beta-cristobalite silicon(IV) oxide (#122), substitutional N on the O site, 1-in-16 replacement by PBEsol+D3(BJ) (remark: doubtful: it includes the strain energy of another functional's geometry) -> substitutional energy 5.29 eV
LaNi2SnSi (#107), substitutional As on the Si site, 1-in-5 replacement by PET-OMAD-S (machine-learned potential) -> substitutional energy -0.29 eV
TiSnS3Se (P3m1), Sb substituting for S (site 1 of 3), under +1.6% of biaxial strain in the (0001) plane, 1 in 12 by optB88-vdW (remark: doubtful: it includes the strain energy of another functional's geometry) -> substitutional energy 2.19 eV
Na3WN3 (#9), substitutional Cd on the Na site (site 4 of 6), 1-in-12 replacement by optB88-vdW (remark: doubtful: it includes the strain energy of another functional's geometry) -> substitutional energy 1.72 eV
GaAlO3 (#146), substitutional N on the O site (site 2 of 2), 1-in-24 replacement by MACE-MPA-0 (machine-learned potential) -> substitutional energy 4.69 eV
HfSiN2O (#4), substitutional Bi on the Si site, 1-in-6 replacement by r2SCAN+D3(BJ) (remark: doubtful: it includes the strain energy of another functional's geometry) -> substitutional energy 7.06 eV
BiSbSeTe2, substitutional Sn on the Sb site in a sheet, 1-in-4 replacement by DFT (PBE) (remark: doubtful: it includes the strain energy of another functional's geometry) -> substitutional energy 0.10 eV
InAl3O6 (#146), substitutional Ge on the Al site (site 1 of 3), 1-in-12 replacement by DFT (PBEsol) (remark: doubtful) -> substitutional energy 5.56 eV
Pd (palladium), substitutional Ag atom, 1-in-27 replacement by r2SCAN meta-GGA (remark: doubtful: it includes the strain energy of another functional's geometry) -> substitutional energy -0.09 eV
chalcopyrite AgInSe2 (I-42d), Zn substituting for Ag, 1 in 8 by SevenNet-l3i5 (machine-learned potential) -> substitutional energy -0.71 eV
GeSi3O8 (P2/m), Bi substituting for Si (site 2 of 2), 1 in 12 by DFT (PBE) (remark: doubtful) -> substitutional energy 8.39 eV
Cs2ReCl6 (cesium hexachlororhenate(IV)) (#225), substitutional S on the Cl site, 1-in-24 replacement by DFT-LDA (remark: doubtful: it includes the strain energy of another functional's geometry) -> substitutional energy 1.47 eV
La3Ag4Sn4 (#12), substitutional Y on the La site (6-fold site), 1-in-9 replacement by r2SCAN meta-GGA (remark: doubtful: it includes the strain energy of another functional's geometry) -> substitutional energy 0.40 eV
BaCu2As2 (#139), substitutional Ni on the Cu site, 1-in-10 replacement by PET-OMat-S (machine-learned potential) -> substitutional energy -0.29 eV
MgZrN2 (#166), substitutional Al on the Mg site, 1-in-7 replacement by MACE-MPA-0 (machine-learned potential) -> substitutional energy 0.15 eV
Si2CGe (#186), substitutional P on the C site, 1-in-8 replacement by PBE+D3 (remark: doubtful: it includes the strain energy of another functional's geometry) -> substitutional energy -0.85 eV
In3PAs2 (Pmm2), Se substituting for P, 1 in 4 by r2SCAN meta-GGA (remark: doubtful) -> substitutional energy 0.04 eV
PdSe2 (palladium diselenide) (#205), substitutional Br on the Se site, 1-in-16 replacement by PET-OMat-S (machine-learned potential) -> substitutional energy 0.39 eV
GaAl4As3Sb2 (Cm), Si substituting for Al (next to 3 As and 1 Sb), 1 in 12 by MACE-MPA-0+D3(BJ) (machine-learned potential) -> substitutional energy 1.06 eV
KMgAs (#129), substitutional Al on the Mg site, 1-in-8 replacement by PET-OMat-S+D3(BJ) (machine-learned potential) -> substitutional energy 1.05 eV
CdInAlO4 (R3m), Ga substituting for Al, 1 in 4 by vdW-DF2 (remark: doubtful: it includes the strain energy of another functional's geometry) -> substitutional energy 3.37 eV
Ge3Si5 (R3m), As substituting for Ge (site 3 of 3), 1 in 12 by DFT (PBEsol) -> substitutional energy 0.40 eV
Ca3Ga8 (#12), substitutional Pb on the Ga site (site 2 of 4), 1-in-24 replacement by DFT-LDA (remark: doubtful: it includes the strain energy of another functional's geometry) -> substitutional energy 0.58 eV
cuprostibite (dicopper antimonide), substitutional Fe on the Cu site (12-fold site), 1-in-16 replacement by DFT (PBEsol) -> substitutional energy 0.27 eV
Co2NiSi6 (#164), substitutional Ge on the Si site (next to 4 Co), 1-in-24 replacement by DFT (PBEsol) -> substitutional energy 0.75 eV
PbTiO3 (lead(II) titanate) (#25), substitutional N on the O site (site 1 of 3), (100)-oriented, in-plane biaxial strain of +0.75%, 1 of 18 sites doped by DFT (PBE) (remark: doubtful: it includes the strain energy of another functional's geometry) -> substitutional energy 4.98 eV
K3Au3Sb2 (R-3m), Ba substituting for K (14-fold site), 1 in 12 by PBE+D3 (remark: doubtful: it includes the strain energy of another functional's geometry) -> substitutional energy -0.69 eV
Zr2W2C3 (#160), substitutional Cl on the C site (site 2 of 3), 1-in-12 replacement by r2SCAN+D3(BJ)-ATM+SOC (remark: doubtful: it includes the strain energy of another functional's geometry) -> substitutional energy 1.62 eV
HfZrC2 (R-3m), Mo substituting for Hf, 1 in 7 by DFT (PBE) -> substitutional energy 2.01 eV
AlSc4N5 (#87), substitutional O on the N site (next to 2 Al and 4 Sc), 1-in-15 replacement by DFT (PBEsol) -> substitutional energy -3.11 eV
CoFe (#166), substitutional Zn on the Fe site, 1-in-16 replacement by PET-OMat-S (machine-learned potential) -> substitutional energy -0.18 eV
Ni (nickel), substitutional Fe atom, 1-in-27 replacement by MACE-MPA-0 (machine-learned potential) -> substitutional energy -0.30 eV